First-principles data

| compound | theory | remark | bond cleavage energy at 0 K [eV] |
|---|---|---|---|
| gas-phase dissociation AlMe2(SiH3) → AlMe2 + SiH3 | CCSD(T)//ωB97X-D3(BJ) | not checked against measurements | 3.04 |